When an O atom (bonded to 2 In and 1 Ga; 2.72 Å from the defect) at interstitial H (charge -1; as H on metal; nearest metals In at 1.9 Å, In at 2.0 Å, Zn at 3.1 Å, Zn at 3.2 Å and In at 3.3 Å) in amorphous mixed oxide of indium, gallium and zinc in the atomic proportions 2:1:2 is calculated with DFT (r2SCAN) (remark: not checked against measurements; a learned potential made the glass; the structure isn't a minimum in HSE06; usually not the lowest form at this charge; without the cell's charged background, about 0.2 eV higher per unit of positive charge; with the core hole its sign may differ), the ΔE_B(O 1s, initial state) with respect to the pristine-film O average is -0.41 eV and the O 1s binding energy shift without final-state effects, relative to the same atom in the absence of the defect is 0.10 eV.

When an O atom (bonded to 3 In and 1 Zn; 3.75 Å from the defect) at interstitial H (charge -1; as a hydroxyl; nearest metals In at 2.6 Å, In at 2.7 Å, In at 2.7 Å, In at 2.8 Å and In at 2.9 Å) in amorphous mixed oxide of indium, gallium and zinc in the atomic proportions 10:1:1 is calculated with DFT (r2SCAN) (remark: not checked against measurements; a learned potential made the glass; it may ionize in a larger cell; metals trap two of the electrons, and in HSE06 such forms are almost never as stable as charge +1; without the cell's charged background, about 0.2 eV higher per unit of positive charge; with the core hole its sign may differ), the ΔE_B(O 1s, initial state) with respect to the pristine-film O average is -0.01 eV and the O 1s binding energy shift without final-state effects, relative to the same atom in the absence of the defect is -0.18 eV.

When an O atom (bonded to 2 Ga and 1 Zn; 3.86 Å from the defect) at an O vacancy (charge +2; the missing O was bonded to 2 Ga and 2 Zn; nearest metals Ga at 2.2 Å, Ga at 2.4 Å, Zn at 2.5 Å, Zn at 2.7 Å and Ga at 3.0 Å) in amorphous GaZnO_x (Ga/Zn = 5/1) is calculated with DFT (r2SCAN) (remark: not checked against measurements; a learned potential made the glass; includes a lasting rearrangement of the glass; without the cell's charged background, about 0.2 eV higher per unit of positive charge; with the core hole its sign may differ), the ΔE_B(O 1s, initial state) with respect to the pristine-film O average is 0.37 eV and the O 1s binding energy shift without final-state effects, relative to the same atom in the absence of the defect is 0.13 eV.

When an O atom (bonded to 2 In, 1 Ga and 1 Zn; 3.43 Å from the defect) at interstitial H (charge -1; as H on metal; nearest metals Ga at 1.7 Å, Zn at 1.7 Å, In at 3.0 Å, Ga at 3.0 Å and In at 3.2 Å) in amorphous mixed oxide of indium, gallium and zinc in the atomic proportions 2:2:1 is calculated with DFT (r2SCAN) (remark: not checked against measurements; a learned potential made the glass; usually not the lowest form at this charge; includes a lasting rearrangement of the glass; without the cell's charged background, about 0.2 eV higher per unit of positive charge; with the core hole its sign may differ), the ΔE_B(O 1s, initial state) with respect to the pristine-film O average is 0.10 eV and the O 1s binding energy shift without final-state effects, relative to the same atom in the absence of the defect is 0.13 eV.

We ran DFT (r2SCAN) on an O atom (bonded to 4 Zn; 3.39 Å from the defect) at interstitial H (charge -1; as a hydroxyl; nearest metals Zn at 2.4 Å, Zn at 2.4 Å, Zn at 2.6 Å, Zn at 2.6 Å and Zn at 2.7 Å) in amorphous GaZnO_x (Ga/Zn = 1/5) (remark: not checked against measurements; a learned potential made the glass; metals trap two of the electrons, and in HSE06 such forms are almost never as stable as charge +1; includes a lasting rearrangement of the glass; without the cell's charged background, about 0.2 eV higher per unit of positive charge; with the core hole its sign may differ) and found that its ΔE_B(O 1s, initial state) with respect to the pristine-film O average is 0.12 eV and its O 1s binding energy shift without final-state effects, relative to the same atom in the absence of the defect is 0.25 eV.

We ran DFT (r2SCAN) on an O atom (bonded to 1 Ga and 2 Zn; 2.73 Å from the defect) at interstitial H (charge -1; as H on metal; nearest metals Zn at 1.7 Å, Zn at 1.7 Å, Ga at 3.3 Å, Zn at 3.5 Å and In at 3.7 Å) in amorphous InGaZnO₄ with a low mass density of 5.53 g cm⁻³ (remark: not checked against measurements; a learned potential made the glass; usually not the lowest form at this charge; without the cell's charged background, about 0.2 eV higher per unit of positive charge; with the core hole its sign may differ) and found that its ΔE_B(O 1s, initial state) with respect to the pristine-film O average is -0.79 eV and its O 1s binding energy shift without final-state effects, relative to the same atom in the absence of the defect is -0.33 eV.

We ran DFT (r2SCAN) on an O atom (bonded to 2 In and 1 Ga; 2.92 Å from the defect) at interstitial H (charge -1; as a hydroxyl; nearest metals Zn at 2.3 Å, Ga at 2.5 Å, In at 2.5 Å, Zn at 2.7 Å and Ga at 2.8 Å) in amorphous mixed oxide of indium, gallium and zinc in the atomic proportions 4:1:1 (remark: not checked against measurements; a learned potential made the glass; it may ionize in a larger cell; metals trap two of the electrons, and in HSE06 such forms are almost never as stable as charge +1; without the cell's charged background, about 0.2 eV higher per unit of positive charge; with the core hole its sign may differ) and found that its ΔE_B(O 1s, initial state) with respect to the pristine-film O average is -0.19 eV and its O 1s binding energy shift without final-state effects, relative to the same atom in the absence of the defect is -0.04 eV.

We ran DFT (r2SCAN) on an O atom (bonded to 2 In and 1 Ga; 2.46 Å from the defect) at interstitial H (charge +1; as a hydroxyl; nearest metals Zn at 2.4 Å, Zn at 2.5 Å, In at 2.6 Å, Ga at 2.6 Å and In at 2.7 Å) in amorphous In-Ga-Zn oxide (In:Ga:Zn = 1:3:2) (remark: not checked against measurements; a learned potential made the glass; without the cell's charged background, about 0.2 eV higher per unit of positive charge; with the core hole its sign may differ) and found that its ΔE_B(O 1s, initial state) with respect to the pristine-film O average is -0.38 eV and its O 1s binding energy shift without final-state effects, relative to the same atom in the absence of the defect is 0.17 eV.

We ran DFT (r2SCAN) on an O atom (neighbours Zn at 1.89 Å (which has 4 O), Zn at 2.07 Å (5 O), In at 2.10 Å (6 O), In at 2.42 Å (6 O); 2.61 Å from the defect) at interstitial H (charge -1; as H on metal; nearest metals Zn at 1.6 Å, Zn at 1.9 Å, In at 2.9 Å, Zn at 3.0 Å and Zn at 3.0 Å) in amorphous InZnO_x (In/Zn = 1/3) (remark: not checked against measurements; a learned potential made the glass; usually not the lowest form at this charge; without the cell's charged background, about 0.2 eV higher per unit of positive charge; with the core hole its sign may differ) and found that its ΔE_B(O 1s, initial state) with respect to the pristine-film O average is -0.67 eV and its O 1s binding energy shift without final-state effects, relative to the same atom in the absence of the defect is -0.65 eV.

We ran DFT (r2SCAN) on an O atom (bonded to 3 Ga; 3.96 Å from the defect) at interstitial H (charge +1; as a hydroxyl; nearest metals Ga at 2.4 Å, Ga at 2.5 Å, Ga at 2.6 Å, Ga at 2.6 Å and Ga at 2.7 Å) in non-crystalline Ga₂O₃ (remark: not checked against measurements; a learned potential made the glass; without the cell's charged background, about 0.2 eV higher per unit of positive charge; with the core hole its sign may differ) and found that its ΔE_B(O 1s, initial state) with respect to the pristine-film O average is 0.12 eV and its O 1s binding energy shift without final-state effects, relative to the same atom in the absence of the defect is 0.02 eV.

When an O atom (bonded to 4 Zn; 3.53 Å from the defect) at an O vacancy holding two H (charge +2; as one H on metal and a hydroxyl; the missing O was bonded to 2 In and 2 Zn; nearest metals Zn at 1.9 Å, In at 2.0 Å, In at 2.3 Å, Zn at 3.0 Å and Zn at 3.5 Å) in amorphous In-Zn oxide (In:Zn = 1:2) is calculated with DFT (r2SCAN) (remark: not checked against measurements; a learned potential made the glass; without the cell's charged background, about 0.2 eV higher per unit of positive charge; with the core hole its sign may differ), the ΔE_B(O 1s, initial state) with respect to the pristine-film O average is 0.44 eV and the O 1s binding energy shift without final-state effects, relative to the same atom in the absence of the defect is 0.06 eV.

We ran DFT (r2SCAN) on an O atom (neighbours Ga at 1.87 Å (which has 4 O), Zn at 1.91 Å (5 O), In at 2.13 Å (4 O), Zn at 2.16 Å (3 O); 2.5 Å from the defect) at interstitial H (charge -1; as H on metal; nearest metals Zn at 1.7 Å, Zn at 1.9 Å, In at 2.2 Å, Zn at 2.7 Å and Ga at 3.5 Å) in amorphous mixed oxide of indium, gallium and zinc in the atomic proportions 1:1:2 (remark: not checked against measurements; a learned potential made the glass; usually not the lowest form at this charge; without the cell's charged background, about 0.2 eV higher per unit of positive charge; with the core hole its sign may differ) and found that its ΔE_B(O 1s, initial state) with respect to the pristine-film O average is 0.24 eV and its O 1s binding energy shift without final-state effects, relative to the same atom in the absence of the defect is -0.56 eV.

We ran DFT (r2SCAN) on an O atom (bonded to 1 Ga and 3 Zn; 3.63 Å from the defect) at an O vacancy holding two H (charge 0; as two H on metals; the missing O was bonded to 2 Ga and 1 Zn; nearest metals Zn at 1.9 Å, Ga at 1.9 Å, Ga at 2.1 Å, Ga at 3.0 Å and Ga at 3.1 Å) in amorphous mixed oxide of indium, gallium and zinc in the atomic proportions 1:1:4 (remark: not checked against measurements; a learned potential made the glass; includes a lasting rearrangement of the glass; with the core hole its sign may differ) and found that its ΔE_B(O 1s, initial state) with respect to the pristine-film O average is 0.45 eV and its O 1s binding energy shift without final-state effects, relative to the same atom in the absence of the defect is -0.18 eV.

When an O atom (bonded to 3 Ga; 2.92 Å from the defect) at an O vacancy (charge 0; the missing O was bonded to 3 Ga; nearest metals Ga at 1.6 Å, Ga at 1.8 Å, Ga at 2.4 Å, Zn at 2.7 Å and Ga at 3.5 Å) in amorphous mixed oxide of indium, gallium and zinc in the atomic proportions 1:2:1 is calculated with DFT (r2SCAN) (remark: not checked against measurements; a learned potential made the glass; with the core hole its sign may differ), the ΔE_B(O 1s, initial state) with respect to the pristine-film O average is 0.08 eV and the O 1s binding energy shift without final-state effects, relative to the same atom in the absence of the defect is 0.21 eV.

We ran DFT (r2SCAN) on an O atom (bonded to 4 In; 3.63 Å from the defect) at an O vacancy holding two H (charge +2; as one H on metal and a hydroxyl; the missing O was bonded to 4 In; nearest metals In at 2.1 Å, In at 2.5 Å, In at 2.8 Å, In at 2.9 Å and In at 3.5 Å) in non-crystalline In₂O₃ (remark: not checked against measurements; a learned potential made the glass; without the cell's charged background, about 0.2 eV higher per unit of positive charge; with the core hole its sign may differ) and found that its ΔE_B(O 1s, initial state) with respect to the pristine-film O average is 0.08 eV and its O 1s binding energy shift without final-state effects, relative to the same atom in the absence of the defect is 0.07 eV.

When an O atom (bonded to 2 In, 1 Ga and 1 Zn; 2.84 Å from the defect) at interstitial H (charge -1; as H on metal; nearest metals In at 1.8 Å, Ga at 1.9 Å, In at 2.8 Å, In at 3.0 Å and In at 3.2 Å) in amorphous mixed oxide of indium, gallium and zinc in the atomic proportions 3:1:1 is calculated with DFT (r2SCAN) (remark: not checked against measurements; a learned potential made the glass; usually not the lowest form at this charge; without the cell's charged background, about 0.2 eV higher per unit of positive charge; with the core hole its sign may differ), the ΔE_B(O 1s, initial state) with respect to the pristine-film O average is -0.20 eV and the O 1s binding energy shift without final-state effects, relative to the same atom in the absence of the defect is -0.11 eV.

We ran DFT (r2SCAN) on an O atom (bonded to 1 In, 2 Ga and 1 Zn; 3.40 Å from the defect) at interstitial H (charge +1; as a hydroxyl; nearest metals Ga at 2.6 Å, In at 2.6 Å, Ga at 2.7 Å, In at 2.8 Å and In at 3.0 Å) in amorphous mixed oxide of indium, gallium and zinc in the atomic proportions 2:3:1 (remark: not checked against measurements; a learned potential made the glass; without the cell's charged background, about 0.2 eV higher per unit of positive charge; with the core hole its sign may differ) and found that its ΔE_B(O 1s, initial state) with respect to the pristine-film O average is 0.47 eV and its O 1s binding energy shift without final-state effects, relative to the same atom in the absence of the defect is 0.06 eV.

When an O atom (bonded to 2 In and 2 Zn; 3.24 Å from the defect) at an O vacancy (charge +2; the missing O was bonded to 2 In and 2 Zn; nearest metals In at 2.2 Å, Zn at 2.3 Å, Zn at 2.4 Å, In at 2.5 Å and In at 3.4 Å) in amorphous mixed oxide of indium, gallium and zinc in the atomic proportions 4:2:3 is calculated with DFT (r2SCAN) (remark: not checked against measurements; a learned potential made the glass; without the cell's charged background, about 0.2 eV higher per unit of positive charge; with the core hole its sign may differ), the ΔE_B(O 1s, initial state) with respect to the pristine-film O average is 0.49 eV and the O 1s binding energy shift without final-state effects, relative to the same atom in the absence of the defect is 0.23 eV.

We ran DFT (r2SCAN) on an O atom (bonded to 3 In; 2.67 Å from the defect) at interstitial H (charge -1; as a hydroxyl; nearest metals Ga at 2.4 Å, In at 2.7 Å, In at 2.7 Å, In at 2.8 Å and In at 2.8 Å) in amorphous mixed oxide of indium, gallium and zinc in the atomic proportions 2:1:1 (remark: not checked against measurements; a learned potential made the glass; metals trap two of the electrons, and in HSE06 such forms are almost never as stable as charge +1; without the cell's charged background, about 0.2 eV higher per unit of positive charge; with the core hole its sign may differ) and found that its ΔE_B(O 1s, initial state) with respect to the pristine-film O average is -0.65 eV and its O 1s binding energy shift without final-state effects, relative to the same atom in the absence of the defect is -0.13 eV.

When an O atom (bonded to 1 In and 3 Zn; to 3 Zn without the defect; 3.23 Å from the defect) at interstitial H (charge -1; as a hydroxyl; nearest metals Zn at 2.3 Å, Zn at 2.4 Å, Zn at 2.8 Å, Zn at 2.8 Å and In at 2.8 Å) in amorphous mixed oxide of indium, gallium and zinc in the atomic proportions 5:1:6 is calculated with DFT (r2SCAN) (remark: not checked against measurements; a learned potential made the glass; it may ionize in a larger cell; metals trap two of the electrons, and in HSE06 such forms are almost never as stable as charge +1; includes a lasting rearrangement of the glass; without the cell's charged background, about 0.2 eV higher per unit of positive charge; with the core hole its sign may differ), the ΔE_B(O 1s, initial state) with respect to the pristine-film O average is 0.16 eV and the O 1s binding energy shift without final-state effects, relative to the same atom in the absence of the defect is -0.03 eV.

When an O atom (bonded to 1 Ga and 2 Zn; to 1 Ga and 3 Zn without the defect; 2.92 Å from the defect) at an O vacancy holding two H (charge 0; as two H on metals; the missing O was bonded to 2 Ga and 1 Zn; nearest metals Ga at 1.8 Å, Zn at 1.9 Å, Ga at 2.2 Å, Zn at 3.2 Å and Ga at 3.2 Å) in amorphous Ga-Zn oxide (Ga:Zn = 1:1) is calculated with DFT (r2SCAN) (remark: not checked against measurements; a learned potential made the glass; with the core hole its sign may differ), the ΔE_B(O 1s, initial state) with respect to the pristine-film O average is -0.24 eV and the O 1s binding energy shift without final-state effects, relative to the same atom in the absence of the defect is -0.43 eV.

When an O atom (bonded to 2 In and 2 Zn; 3.93 Å from the defect) at interstitial H (charge +1; as a hydroxyl; nearest metals In at 2.5 Å, In at 2.6 Å, In at 2.9 Å, In at 3.2 Å and Zn at 3.2 Å) in amorphous In-Zn oxide (In:Zn = 1:1) is calculated with DFT (r2SCAN) (remark: not checked against measurements; a learned potential made the glass; includes a lasting rearrangement of the glass; without the cell's charged background, about 0.2 eV higher per unit of positive charge; with the core hole its sign may differ), the ΔE_B(O 1s, initial state) with respect to the pristine-film O average is 0.50 eV and the O 1s binding energy shift without final-state effects, relative to the same atom in the absence of the defect is -0.04 eV.

When an O atom (bonded to 3 In and 1 Ga; 2.59 Å from the defect) at interstitial H (charge -1; as a hydroxyl; nearest metals Ga at 2.3 Å, In at 2.5 Å, In at 2.7 Å, In at 2.7 Å and In at 2.9 Å) in amorphous In-Ga oxide (In:Ga = 1:1) is calculated with DFT (r2SCAN) (remark: not checked against measurements; a learned potential made the glass; metals trap two of the electrons, and in HSE06 such forms are almost never as stable as charge +1; without the cell's charged background, about 0.2 eV higher per unit of positive charge; with the core hole its sign may differ), the ΔE_B(O 1s, initial state) with respect to the pristine-film O average is -0.34 eV and the O 1s binding energy shift without final-state effects, relative to the same atom in the absence of the defect is -0.07 eV.

When an O atom (bonded to 3 In; 2.91 Å from the defect) at an O vacancy (charge 0; the missing O was bonded to 3 In; nearest metals In at 1.7 Å, In at 1.8 Å, In at 2.8 Å, In at 3.3 Å and In at 3.7 Å) in amorphous InZnO_x (In/Zn = 2/1) is calculated with DFT (r2SCAN) (remark: not checked against measurements; a learned potential made the glass; with the core hole its sign may differ), the ΔE_B(O 1s, initial state) with respect to the pristine-film O average is -0.05 eV and the O 1s binding energy shift without final-state effects, relative to the same atom in the absence of the defect is 0.11 eV.

We ran DFT (r2SCAN) on an O atom (bonded to 1 In and 3 Zn; 3.30 Å from the defect) at an O vacancy holding one H (charge +1; as H on metal; the missing O was bonded to 1 In and 2 Zn; nearest metals Zn at 2.0 Å, Zn at 2.2 Å, In at 2.5 Å, Zn at 3.0 Å and In at 3.1 Å) in amorphous In-Ga-Zn oxide (In:Ga:Zn = 2:1:3) (remark: not checked against measurements; a learned potential made the glass; without the cell's charged background, about 0.2 eV higher per unit of positive charge; with the core hole its sign may differ) and found that its ΔE_B(O 1s, initial state) with respect to the pristine-film O average is 0.04 eV and its O 1s binding energy shift without final-state effects, relative to the same atom in the absence of the defect is 0.06 eV.

When an O atom (bonded to 4 Zn; 2.97 Å from the defect) at an O vacancy (charge +2; the missing O was bonded to 3 In and 2 Zn; nearest metals In at 2.5 Å, In at 2.5 Å, Zn at 2.5 Å, In at 2.6 Å and Zn at 2.7 Å) in amorphous InZnO_x (In/Zn = 1/5) is calculated with DFT (r2SCAN) (remark: not checked against measurements; a learned potential made the glass; without the cell's charged background, about 0.2 eV higher per unit of positive charge; with the core hole its sign may differ), the ΔE_B(O 1s, initial state) with respect to the pristine-film O average is -0.01 eV and the O 1s binding energy shift without final-state effects, relative to the same atom in the absence of the defect is 0.50 eV.